DFT results

4H-SiC in P63mc, interstitial C next to interstitial O by HSE06 -> (-/2-) level relative to the valence band maximum 2.93 eV, (-/2-) level's depth below the conduction band minimum 0.21 eV
olivine-type Mg₂GeSe₄, interstitial H (Hᵢ) by DD-RSH-CAM -> (+/-) level relative to the valence band maximum 2.12 eV, (+/-) level's depth below the conduction band minimum 0.81 eV
ZnGaInO₄ in P2/m, W-on-In substitution complexed with a Li-on-Zn substitution (W_In–Li_Zn), ordered alloy by PBE0 -> (2+/+) level relative to the valence band maximum 2.71 eV, (+/0) level relative to the valence band maximum 3.35 eV
BaSr2O3 in Immm, interstitial O by HSE06 (remark: further charges may be stable) -> (0/2-) level relative to the valence band maximum 2.45 eV, (0/2-) level's depth below the conduction band minimum 1.48 eV
SbAs3Se6 in P21/m, Se on As's site, site 2e at 0.36 0.25 0.95 by r2SCAN+rVV10 with HSE06 band edges (remark: further charges may be stable) -> (+/-) level relative to the valence band maximum 0.74 eV, (+/-) level's depth below the conduction band minimum 0.21 eV
CdZn4Se5 in R3m, Se vacancy, site 3a at 0 0 0.64 by r2SCAN with HSE06 band edges -> (2+/0) level relative to the valence band maximum 0.28 eV, (2+/0) level's depth below the conduction band minimum 1.62 eV
Ti₂Sm₂O₅S₂ in I4/mmm, O vacancy (V_O), on the 8g position, fractional coordinates 0, 0.5, 0.1 by r2SCAN with HSE06 band edges (remark: further charges may be stable; 4f levels left out) -> (2+/0) level relative to the valence band maximum 1.58 eV, (2+/0) level's depth below the conduction band minimum 0.39 eV
Ca₃AsCl₃ in Pm-3m, Se-on-As substitution (Se_As) by r2SCAN+rVV10 with HSE06 band edges -> (+/0) level relative to the valence band maximum 2.63 eV, (+/0) level's depth below the conduction band minimum 0.10 eV
Bi2Se2S in R3m, interstitial H by DD-RSH-CAM -> (+/0) level relative to the valence band maximum 1.03 eV, (+/0) level's depth below the conduction band minimum 0.00 eV
rutile GeO2 in P42/mnm, F on O's site next to interstitial H by PBE0 (remark: at or just beyond a band edge in HSE06) -> (2+/0) level relative to the valence band maximum 4.22 eV, (2+/0) level's depth below the conduction band minimum 0.24 eV
Al₄Y₂Sr₆O₁₅ in C2, Mg-on-Y substitution (Mg_Y) by r2SCAN with HSE06 band edges -> (0/-) level relative to the valence band maximum 1.31 eV, (0/-) level's depth below the conduction band minimum 4.41 eV
ZnTbCsSe₃ in Cmcm, Fe-on-Zn substitution (Fe_Zn) by r2SCAN+rVV10 with HSE06 band edges (remark: 4f levels left out) -> (+/0) level relative to the valence band maximum 1.00 eV, (+/0) level's depth below the conduction band minimum 1.99 eV, (0/-) level relative to the valence band maximum 1.94 eV, (0/-) level's depth below the conduction band minimum 1.05 eV